DFT results

Task: estimate the DFT (PBEsol) result for Rh2O3(II)-type In₂O₃.
Answer: energy relative to the Ia3̄ phase 38.93 meV per atom

Q: What does SevenNet-0 (machine-learned potential) give for monoclinic Y₂O₃?
A: The energy relative to the Ia3̄ phase is 50.83 meV per atom.